* C9H9N3O2S2 (space group P-1): r²SCAN+rVV10 average QTAIM atomic volume of C 10.1 Å³, average QTAIM atomic volume of H 6.1 Å³, average QTAIM atomic volume of O 17.4 Å³, average QTAIM atomic volume of N 14.4 Å³, average QTAIM atomic volume of S 14.0 Å³
* K2SnBi (space group Pbcm): r²SCAN+rVV10 density of electronic states at ε_F 0.17 per eV per atom
* CaRh6P4 (space group P-6m2): DFT (r2SCAN) number of electrons in occupied 4d states per Rh atom 8.3, band center ε_4d − E_F of occupied Rh states -3.33 eV, number of electrons in occupied 3p states per P atom 3.5, band center ε_3p − E_F of occupied P states -5.34 eV
* MgPd2In2 (space group P-3m1): DFT (r2SCAN) B_0 97 GPa